Mn2Ni3Ga (P-3m1, trigonal) by DFT (r2SCAN) → Ga 4p PDOS per atom integrated over occupied states 2.9, centre of gravity of the occupied Ga 4p states with respect to the Fermi energy -4.20 eV
C18H10Cl2N4O4 (P-1) by r2SCAN+rVV10 → C–H nearest-neighbor distance 1.08 Å, C–N nearest-neighbor distance 1.29 Å, C–O nearest-neighbor distance 1.34 Å, minimum C–C interatomic distance 1.36 Å, C–Cl nearest-neighbor distance 1.73 Å
C15H11BrO2S (P-1, triclinic) by r2SCAN+rVV10 → hole eff. mass (28° from [111]) 4.1 m0, hole eff. mass (7° from [1−11]) 4.5 m0, hole eff. mass (7° from [10−1]) 17 m0
Hf3NiPd2Al3 (P-62m, hexagonal) by DFT (r2SCAN) → Ni–Al nearest-neighbor distance 2.45 Å, Pd–Al nearest-neighbor distance 2.72 Å, Hf–Pd nearest-neighbor distance 2.78 Å